transition-state theory on optB88-vdW//r²SCAN+rVV10 gives the reaction NH2* + FC6H4NH2 → C6H5FN* + NH3 on NH₂/NH-terminated amorphous Si₃N₄ (4.3 NH₂/nm², 4.3 NH/nm²) (1.16 nm² periodic slab, gas held at 10 Pa) (remark: r2SCAN+rVV10 missed its lab check on sticking probabilities; its edge-sharing tetrahedra may be unusually reactive; one patch of a glass that a learned potential made; the slab has a lower form; with estimated vibrations) a log10 of the reverse rate constant in s⁻¹ (250 °C) of -3.0 and a log10 of the reaction probability per collision (250 °C) of -13.4.
r²SCAN+rVV10 predicts that the ligand transfer F* + HCl → Cl* + HF, which hands Cl to a top La atom (originally bonded to 9 F) on LaF₃(0001) facet (1.33 nm² slab cell) (remark: not checked against measurements) has an adsorption energy before reaction (negative if bound) of -0.56 eV, a reaction energy (from the separated reactants to the separated products) of -0.15 eV, a reaction energy (from the separated reactants to the adsorbed products, before desorption) of -0.70 eV and a desorption energy of the gaseous product of 0.55 eV.
GGA-PBEsol predicts that perovskite-structured CaHfO₃ ((110)-oriented film under 0% biaxial strain, space group P1̄, pseudocubic setting with a ≤ b) (remark: the same calculation in r2SCAN+rVV10 missed its lab check; r2SCAN+rVV10 missed a lab check of how strain shifts anatase's soft mode) has a soft-mode frequency along a of 80 cm-1, a soft-mode frequency along b of 180 cm-1, a soft-mode frequency along c of 180 cm-1, a soft-mode share of the ionic permittivity along a of 0.40, a soft-mode share of the ionic permittivity along b of 0.22 and a soft-mode share of the ionic permittivity along c of 0.22.
r²SCAN+rVV10 with HSE06 band edges + a polaron self-interaction correction predicts that an aluminum-on-boron substitution in hexagonal boron nitride (remark: may be too deep; the host's gap may be too narrow; the carriers may be the host's own) has a transition level above valence band (+1/0) of 0.61 eV and a transition level below conduction band (+1/0) of 4.91 eV.